Computed values

We ran PBEsol ΔSCF on r2SCAN geometries on Sc<sub>Hf</sub>-Ti<sub>Hf</sub> in ordered Hf<sub>0.5</sub>Zr<sub>0.5</sub>O<sub>2</sub> in Pc (polar orthorhombic phase, Hf and Zr in alternate (001) planes, charge -1, atom: Sc with 7 O at 2.05 to 2.34 Å, part of the defect) (remark: such values missed their lab check, which had only other elements) and found that its Sc 2p core-level binding energy shift relative to substitutional Sc on the Hf site in charge state -1 is 0.07 eV.